Computed values

pristine Al(111), ordered monolayer of the thiol C11H25NS (R-SH → RS* + ½ H2, R = 11-aminoundecyl); BEEF-vdW on rev-vdW-DF2 geometries (remark: this kind of calculation missed its lab check); surface density that minimises the energy per adsorbed molecule (3.63, 4.15 and 4.84 compared) 3.63 molecules/nm²
bare tetragonal SrTiO3(001), SrO-ended, ordered monolayer of the amine C6H7N (R-NH2 → RNH2*, R = phenyl); rev-vdW-DF2 (remark: this kind of calculation missed its lab check; at one density or more, protons moved, so the layer isn't quite the equation's product); surface density that minimises the energy per adsorbed molecule (2.2, 3.3 and 4.95 compared) 2.20 molecules/nm²
clean NiAl(110) surface, ordered monolayer of the thiol C12H26S (R-SH → RS* + ½ H2, R = dodecyl); r²SCAN+rVV10 on rev-vdW-DF2 geometries (remark: this kind of calculation missed its lab check); coverage Γ with the lowest energy per adsorbed molecule (3.46 or 4.33) 3.46 molecules/nm²
pristine Ir(111), ordered monolayer of the phosphonic acid C11H26NO3P (R-PO(OH)2 → RPO3H* + ½ H2, R = 11-aminoundecyl); r²SCAN+rVV10 on rev-vdW-DF2 geometries (remark: this kind of calculation missed its lab check); surface density that minimises the energy per adsorbed molecule (3.93, 4.49 and 5.24 compared) 3.93 molecules/nm²